Q: What does optB88-vdW//r2SCAN+rVV10 give for the reaction MoO2Cl2 → MoO2Cl* + Cl* at a full inhibitor layer of (dimethylamino)trimethylsilane (bound by SiMe3(NMe2) → SiC5H14N* + ½ H2; 2.0 per nm²) on W(110) (clean surface) (1.48 nm² cell) (remark: not checked against measurements)?
A: The transition-state energy (relative to the separated reactants) is -3.69 eV and the reaction energy (from the separated reactants to the adsorbed products) is -3.86 eV.

Q: What does ωB97M-V//r2SCAN+rVV10 give for the reaction Mo(NMe2)3* + H2 → MoH(NMe2)2* + HNMe2 on a-Al$_2$O$_3$ (7.2 OH/nm²) after the reaction O-H* + Mo(NMe2)4 → O-Mo(NMe2)3* + HNMe2 (1.11 nm² cell) (remark: not checked against measurements; a spin crossing wasn't calculated; a structure isn't fully relaxed; one patch of a glass that a learned potential made; the path was followed in a higher electronic state; the precursor's own reaction is doubtful; the slab has a lower form)?
A: The transition-state energy (relative to the separated reactants) is 0.88 eV and the largest barrier from a minimum on the path itself is 0.54 eV.

Task: estimate the r2SCAN+rVV10 result for the reaction O-H* + HfCp(OMe)3 → O-Hf(C5H5)(OMe)2* + MeOH (HfCp(OMe)3 = (cyclopentadienyl)trimethoxohafnium) on hydroxylated monoclinic ZrO$_2$($\bar{1}$11) facet bearing 4.5 bridging OH groups per square nanometer (1.33 nm² cell) (remark: this method missed its lab check on barriers; a lower path may exist).
Answer: transition-state energy (relative to the separated reactants) -2.45 eV

Q: What does r2SCAN+rVV10 give for the reaction O-H* + Mo(PhEt)2 → O-Mo(PhEt)(PhEt·H)* (Mo(PhEt)2 = bis(ethylbenzene)molybdenum) on a-TiO$_2$ with a surface OH coverage of 4.1 per nm² (1.46 nm² cell) (remark: this method missed its lab check on barriers; a lower path may exist; a spin crossing wasn't calculated; a structure isn't fully relaxed; its electronic state is in doubt; one patch of a glass that a learned potential made; the path was followed in a higher electronic state)?
A: The transition-state energy (relative to the separated reactants) is -0.17 eV.

Q: What does rev-vdW-DF2//r2SCAN+rVV10 give for the reaction N-H* + TiCl4 → N-TiCl3* + HCl at a full inhibitor layer of acetic acid (bound by AcOH + NH2* → C2H3O2* + NH3; 4.3 per nm²), less one molecule per cell, on NH$_2$/NH-terminated amorphous Si$_3$N$_4$ (4.3 NH$_2$/nm², 4.3 NH/nm²) (1.16 nm² cell) (remark: not checked against measurements; its edge-sharing tetrahedra may be unusually reactive; one patch of a glass that a learned potential made; the slab has a lower form)?
A: The transition-state energy (relative to the separated reactants) is 0.10 eV, the activation barrier (from the adsorbed state) is 1.24 eV, the reaction energy (from the separated reactants to the adsorbed products) is -0.14 eV and the reaction energy (from the separated reactants to the separated products) is -0.17 eV.

Q: What does rev-vdW-DF2//r2SCAN+rVV10 give for the reaction O-Co(C5H5)* + H2O → O-Co(OH)* + CpH (co-reactant's ligand exchange; following O-H* + CoCp2 → O-Co(C5H5)* + CpH; the grafted Co is bonded to one O and one OH of the surface) on α-cristobalite SiO$_2$(101) with 4.9 Q3 silanols (single Si-OH) per nm² (1.63 nm² cell) (remark: r2SCAN+rVV10 missed its lab check on barriers; a spin crossing wasn't calculated; the reference surface isn't in its lowest form; the reference surface relaxed to a lower form)?
A: The transition-state energy (relative to the separated reactants) is 0.39 eV and the reverse barrier (from the adsorbed products) is 0.45 eV.

Q: What does optB88-vdW//r2SCAN+rVV10 give for the reaction O-H* + Ru(EtCp)2 → O-Ru(EtCp)* + EtCpH (Ru(EtCp)2 = bis(ethylcyclopentadienyl)ruthenium) at a full inhibitor layer of acetic acid (bound by AcOH + OH* → C2H3O2* + H2O; 3.4 per nm²), less one molecule per cell, on a-WO$_3$ surface (4.1 OH nm⁻²) representing the native oxide of tungsten (1.46 nm² cell) (remark: not checked against measurements; from a constrained structure, not a true saddle; one patch of a glass that a learned potential made)?
A: The transition-state energy (relative to the separated reactants) is 0.10 eV and the shift of the transition-state energy by the inhibitor (inhibited less uninhibited surface, each at its best site) is 0.48 eV.

Task: estimate the r2SCAN+rVV10 result for the reaction [C4H9O3P]H* + MoCl5 → [C4H9O3P]MoCl4* + HCl at a full inhibitor layer of butylphosphonic acid (bound by BuPO3H2 → PC4H10O3* + ½ H2; 5.9 per nm²) on Mo(110) (clean surface) (1.54 nm² cell) (remark: not checked against measurements; from a constrained structure, not a true saddle).
Answer: transition-state energy (relative to the separated reactants) 3.37 eV

Task: estimate the rev-vdW-DF2//r2SCAN+rVV10 result for the reaction WF6 → WF5* + F* at a full inhibitor layer of aniline (bound by aniline → C6H6N* + ½ H2; 4.5 per nm²) on pristine TiN(100) (1.78 nm² cell) (remark: not checked against measurements; from a constrained structure, not a true saddle; the top may be a constrained point on the way into the layer).
Answer: transition-state energy (relative to the separated reactants) 1.13 eV and shift of the transition-state energy by the inhibitor (inhibited less uninhibited surface, each at its best site) 3.49 eV

Q: What does rev-vdW-DF2 on r2SCAN+rVV10 geometries give for the reaction Si-H + HF → Si-F + H2 of one molecule with one Si-H bond in Si$_{44}$N$_{62}$H$_{26}$ model of a-SiN:H with 20% hydrogen content (at one 1.47 Å bond picked as typical, with the attacked Si bonded to H at 1.47, N at 1.74, N at 1.75 and N at 1.77 Å, and the leaving H to 1 Si) (remark: barely checked against measurements; the glass is a bond-switching model; probably about 0.2 eV too low, to judge by coupled cluster on molecules)?
A: The transition-state energy (relative to the free gas and the empty glass) is 1.15 eV and the activation barrier (from the molecule's lowest state beside the bond) is 1.87 eV.

Q: What does optB88-vdW//r2SCAN+rVV10 give for the reaction Mo(C6H6)2 → C12H11Mo* + H* (by C-H scission) on Ru(0001) (clean surface) (1.01 nm² cell) (remark: r2SCAN+rVV10 missed its lab check on barriers; a structure isn't fully relaxed; crowded by its periodic images)?
A: The transition-state energy (relative to the separated reactants) is -2.66 eV.

Q: What does r2SCAN on r2SCAN+rVV10 geometries give for the reaction P-O + HF → P-F + H-O of one molecule with one P-O bond in phosphosilicate glass with one P to eight Si (modelled as Si32P4O74) (lowest found in a search over such bonds) (remark: barely checked against measurements; the glass is a bond-switching model; probably about 0.2 eV too low, to judge by coupled cluster on molecules; a higher saddle may lie on the way; the H passes by way of another atom)?
A: The transition-state energy (relative to the free gas and the empty glass) is 0.51 eV.

Q: What does optB88-vdW//r2SCAN+rVV10 give for the reaction [C6H5N]H* + Hf(NMe2)4 → [C6H5N]Hf(NMe2)3* + HNMe2 (Hf(NMe2)4 = tetrakis(dimethylamido)hafnium) at a full inhibitor layer of aniline (bound by aniline + OH* → C6H6N* + H2O; 4.3 per nm²) on amorphous InGaZnO4 with 6.9 OH per nm² (1.16 nm² cell) (remark: not checked against measurements; a higher saddle may lie on the way; from a constrained structure, not a true saddle; one patch of a glass that a learned potential made; the slab has a lower form)?
A: The transition-state energy (relative to the separated reactants) is 2.00 eV and the activation barrier (from the adsorbed state) is 3.06 eV.

Q: What does PBE0-D3(BJ) on r2SCAN+rVV10 geometries give for the reaction Si-C + H2O → Si-OH + H-C of one molecule with one Si-C bond in bridged organosilica glass (SiCOH) with 25% CH$_2$ and 75% O bridges (simulated as Si$_{32}$C$_{16}$O$_{48}$H$_{32}$) (mean over 3 typical bonds) (remark: barely checked against measurements; the glass is a bond-switching model; probably about 0.2 eV too low, to judge by coupled cluster on molecules)?
A: The transition-state energy (relative to the free gas and the empty glass) is 2.01 eV and the activation barrier (from the molecule's lowest state beside the bond) is 2.43 eV.

Task: estimate the r2SCAN on r2SCAN+rVV10 geometries result for the reaction Si-O + HF → Si-F + H-O of one molecule with one Si-O bond in Si$_{30}$B$_8$O$_{72}$ model of borosilicate glass with four B for every 15 Si (at one 1.63 Å bond picked as typical, with the attacked Si bonded to 4 O, and the leaving O to 2 Si at an angle of 126° to the bond) (remark: barely checked against measurements; the glass is a bond-switching model; probably about 0.2 eV too low, to judge by coupled cluster on molecules; the highest of 2 saddles).
Answer: transition-state energy (relative to the free gas and the empty glass) 1.10 eV and activation barrier (from the molecule's lowest state beside the bond) 1.35 eV

Task: estimate the rev-vdW-DF2 on r2SCAN+rVV10 geometries result for the reaction Si-O + HF → Si-F + H-O of one molecule with one Si-O bond in porous carbon-doped oxide (SiCOH) with a methyl-to-silicon ratio of 2:3 (Si$_{27}$C$_{18}$O$_{45}$H$_{54}$ supercell) (at one 1.63 Å bond picked as typical, with the attacked Si bonded to 3 O and 1 C, and the leaving O to 2 Si at an angle of 133° to the bond) (remark: barely checked against measurements; the glass is a bond-switching model; probably about 0.2 eV too low, to judge by coupled cluster on molecules).
Answer: transition-state energy (relative to the free gas and the empty glass) 0.91 eV and activation barrier (from the molecule's lowest state beside the bond) 1.32 eV

Q: What does optB88-vdW//r2SCAN+rVV10 give for the reaction Ru(EtCp)2 → C14H17Ru* + H* (by C-H scission; Ru(EtCp)2 = bis(ethylcyclopentadienyl)ruthenium) at a full inhibitor layer of butylamine (bound by BuNH2 → C4H10N* + ½ H2; 6.1 per nm²), less one molecule per cell, on bare Cu(111) (1.48 nm² cell) (remark: not checked against measurements; an unconfirmed saddle)?
A: The transition-state energy (relative to the separated reactants) is 1.49 eV, the activation barrier (from the adsorbed state) is 2.51 eV and the shift of the transition-state energy by the inhibitor (inhibited less uninhibited surface, each at its best site) is 1.31 eV.

Q: What does r2SCAN+rVV10 give for the etch step (*Si)3SiH + I(g) → (*Si)3Si• + HI(g) (I• taking H) on Si(111), with one H on each top Si atom (1.15 nm² cell) (remark: this method missed its lab check on barriers; semilocal DFT tends to lower or remove radicals' barriers; the saddle may be that of another motion; without the halogen atom's spin-orbit coupling)?
A: The transition-state energy (relative to the separated reactants) is -0.09 eV.

Task: estimate the r2SCAN on r2SCAN+rVV10 geometries result for the reaction Si-O + NH3 → Si-NH2 + H-O of one molecule with one Si-O bond in non-crystalline Al$_2$SiO$_5$ (at one 1.61 Å bond picked for a low transition state, with the attacked Si bonded to 4 O, and the leaving O to 1 Si and 1 Al at an angle of 122° to the bond) (remark: barely checked against measurements; a learned potential made the glass; other bonds change too; probably about 0.2 eV too low, to judge by coupled cluster on molecules; the search is unsure in glasses with a metal; the attacked bond doesn't fully break).
Answer: transition-state energy (relative to the free gas and the empty glass) 0.81 eV

Q: What does r2SCAN+rVV10 give for the reaction O-H* + Hf(NMe2)4 → O-Hf(NMe2)3* + HNMe2 (Hf(NMe2)4 = tetrakis(dimethylamido)hafnium) at a full inhibitor layer of butylphosphonic acid (bound by BuPO3H2 + OH* → PC4H10O3* + H2O; 3.3 per nm²) on amorphous HfO2 with 6.7 OH per nm² (1.19 nm² cell) (remark: not checked against measurements; from a constrained structure, not a true saddle; one patch of a glass that a learned potential made)?
A: The transition-state energy (relative to the separated reactants) is 1.36 eV, the activation barrier (from the adsorbed state) is 2.15 eV and the shift of the transition-state energy by the inhibitor (inhibited less uninhibited surface, each at its best site) is 3.42 eV.

Q: What does PBE0-D3(BJ) on r2SCAN+rVV10 geometries give for the reaction Si-O + HCl → Si-Cl + H-O of one molecule with one Si-O bond in amorphous SiO$_2$ containing one OH for every six silicon atoms (simulated as Si$_{36}$O$_{75}$H$_6$) (at one 1.61 Å bond picked for a low transition state, with the attacked Si bonded to 4 O, and the leaving O to 2 Si at an angle of 140° to the bond) (remark: barely checked against measurements; the glass is a bond-switching model; probably about 0.2 eV too low, to judge by coupled cluster on molecules; the highest of 2 saddles; a higher saddle may lie on the way)?
A: The transition-state energy (relative to the free gas and the empty glass) is 0.67 eV and the activation barrier (from the molecule's lowest state beside the bond) is 1.13 eV.

Task: estimate the HSE06-D3(BJ)//r2SCAN+rVV10 result for the reaction O-H* + MoO2Cl2 → O-MoO2Cl* + HCl (first ligand exchange) on wurtzite ZnO(0001) with a bridging hydroxyl coverage of 5.6 OH/nm² (1.08 nm² cell) (remark: r2SCAN+rVV10 missed its lab check on barriers; a higher saddle may lie on the way; the polar slab has an unscreened field).
Answer: transition-state energy (relative to the separated reactants) -1.82 eV and reverse barrier (from the adsorbed products) 0.30 eV